Computed values

[r2SCAN meta-GGA] Gd2HfO5 in C2/c: nearest neighbours (Hf–O) = 2.07 Å, nearest neighbours (Gd–O) = 2.21 Å